{"compound": "ScFe2Ir4Zn", "space_group": "P4/mmm", "system": "(112) surface", "method": "r2SCAN", "surface energy [J/m2]": 2.26}
{"compound": "ferberite (ferrous tungstate)", "space_group": "P2/c, No. 13", "system": "gap: HSE06, wavelength: 589, thickness: 500", "method": "r2SCAN+U with independent particles and HSE06's gap", "spread of the onset of absorption between polarisations [eV]": 0.12, "absorption coefficient at 589 nm [per μm]": 0.00, "limiting solar efficiency of a film 500 nm thick [%]": 13.0, "electronic permittivity by independent particles": 5.35}